First-principles data

Task: estimate the rev-vdW-DF2//r²SCAN+rVV10 result for GaMe3 adsorbed on fluorinated bixbyite In2O3(111), with 3.4 bridging F per nm² (coverage 0.56 per nm², reacted: split into GaC2H6 (on O) and CH3 (on O), 1 Ga-C bond opened) (remark: not checked against measurements; electrons probably enter the slab's conduction band, so it's sensitive to the cell and method; other products may be lower).
Answer: reactive adsorption energy from the gas (negative if exothermic) -1.70 eV

Q: What does r2SCAN give for a N_i center in wurtzite GaN [P6_3mc] (charge -1) (remark: such values missed their lab check, which had only other elements)?
A: The initial-state Ga 2p binding-energy shift from the perfect crystal (mean over 2 atoms 1.8 Å from the defect's centre) is -0.70 eV, the initial-state Ga 2p binding-energy shift from the perfect crystal (one atom 2.3 Å from the defect's centre) is -0.61 eV, the initial-state Ga 2p binding-energy shift from the perfect crystal (one atom 2.6 Å from the defect's centre) is -0.84 eV, the initial-state Ga 2p binding-energy shift from the perfect crystal (one atom 2.8 Å from the defect's centre) is -0.85 eV and the initial-state Ga 2p binding-energy shift from the perfect crystal (one atom 3.2 Å from the defect's centre) is -0.28 eV.